single titanium adatom at an A-type step, with its square microfacet, on Ag(111); r2SCAN+rVV10 (remark: the adatom is metastable, as it's lower once it enters or rearranges the surface); nearest-neighbor Ag distance at the step foot 2.76 Å; q_Bader at the step foot 1.01 e; magnitude of the Hirshfeld spin moment at the step's foot 2.13 Bohr magnetons